Calculated properties

With HISS + transition-state theory with r²SCAN prefactors, we obtain for oxygen vacancy (V_O) in amorphous indium gallium zinc oxide with In:Ga:Zn = 5:1:6 (realization no. 5 of the 162-atom cell) (remark: a learned potential made the glass; not checked against measurements) an activation energy of the defect's diffusivity (charge +2, 100 to 400 °C) of 1.19 eV and a log10 of the diffusivity's Arrhenius prefactor in cm²/s (charge +2, 100 to 400 °C) of -0.7.
Calculations on oxygen vacancy (V_O) in amorphous indium gallium zinc oxide with In:Ga:Zn = 1:3:6 (realization no. 7 of the 154-atom cell) with HISS + transition-state theory with r²SCAN prefactors (remark: a learned potential made the glass; not checked against measurements) yield an activation energy of the defect's diffusivity (charge +2, 100 to 400 °C) of 2.08 eV and a log10 of the diffusivity's Arrhenius prefactor in cm²/s (charge +2, 100 to 400 °C) of -1.8.
Calculations on H_i in amorphous InGaZnO4 with a low mass density of 5.53 g/cm³ (realization no. 3 of the 168-atom cell) with r²SCAN + transition-state theory (remark: a learned potential made the glass; the activation energy is too high, to judge by measurements) yield an activation energy of the defect's diffusivity (charge +1, 100 to 400 °C) of 1.27 eV and a log10 of the diffusivity's Arrhenius prefactor in cm²/s (charge +1, 100 to 400 °C) of -2.4.
With HSE06 + transition-state theory with r²SCAN prefactors, we obtain for H interstitial in amorphous In-Ga-Zn-O (In:Ga:Zn = 3:1:2) (realization no. 3 of the 168-atom cell) (remark: a learned potential made the glass; the activation energy is too high, to judge by measurements; corrected for the glass's own relaxation) an activation energy of the defect's diffusivity (charge +1, 100 to 400 °C) of 1.28 eV and a log10 of the diffusivity's Arrhenius prefactor in cm²/s (charge +1, 100 to 400 °C) of -1.7.
Calculations on oxygen vacancy (V_O) in amorphous indium gallium zinc oxide with In:Ga:Zn = 3:1:1 (realization no. 3 of the 168-atom cell) with HISS + transition-state theory with r²SCAN prefactors (remark: a learned potential made the glass; not checked against measurements; the highest saddle's energy is only estimated) yield an activation energy of the defect's diffusivity (charge +2, 100 to 400 °C) of 1.61 eV and a log10 of the diffusivity's Arrhenius prefactor in cm²/s (charge +2, 100 to 400 °C) of -0.2.
With HSE06 (relaxed in HSE06) + transition-state theory with r²SCAN prefactors, we obtain for oxygen vacancy (V_O) in amorphous indium gallium zinc oxide with In:Ga:Zn = 4:1:1 (realization no. 6 of the 174-atom cell) (remark: a learned potential made the glass; not checked against measurements; the highest saddle's energy is only estimated) an activation energy of the defect's diffusivity (charge +2, 100 to 400 °C) of 0.92 eV and a log10 of the diffusivity's Arrhenius prefactor in cm²/s (charge +2, 100 to 400 °C) of -1.5.
Calculations on oxygen vacancy (V_O) in amorphous indium gallium zinc oxide with In:Ga:Zn = 1:2:1 (realization no. 5 of the 171-atom cell) with DD-PBE0 + transition-state theory with r²SCAN prefactors (remark: a learned potential made the glass; not checked against measurements; corrected for the glass's own relaxation) yield an activation energy of the defect's diffusivity (charge +2, 100 to 400 °C) of 1.65 eV and a log10 of the diffusivity's Arrhenius prefactor in cm²/s (charge +2, 100 to 400 °C) of -0.9.
With HISS + transition-state theory with r²SCAN prefactors, we obtain for missing oxygen atom in amorphous In-Zn oxide with an In-to-Zn atomic ratio of 1:3 (realization no. 6 of the 153-atom cell) (remark: a learned potential made the glass; not checked against measurements; corrected for the glass's own relaxation) an activation energy of the defect's diffusivity (charge +2, 100 to 400 °C) of 1.54 eV and a log10 of the diffusivity's Arrhenius prefactor in cm²/s (charge +2, 100 to 400 °C) of 0.1.